unsupported 6-cation-layer slab model of the brookite TiO2 (001) surface, indexed in a 9.2 × 5.4 × 5.1 Å basis, double-sided H2O adsorption, 5 per side per 50 Å² cell
functional: PBEsol on r2SCAN+rVV10 geometries
remark: the same calculation in r2SCAN+rVV10 missed its lab check
surface energy (mean of both faces, relative to the crystal and free H2O at 0 K): -0.52 J/m²
energy change from the bare film (per H2O taken up, negative if favorable): -0.968 eV